Calculated properties

Ru self-diffusion along the (10-11)[1-210] STGB in hcp Ru by GGA-PBEsol (remark: the same calculation in r2SCAN missed its lab check) → E$_m$^vac along [1-210] for Ru 1.54 eV, E$_m$^vac along [10-1-2] for Ru 2.49 eV, diffusion barrier of the Ru self-interstitial along [1-210] 0.98 eV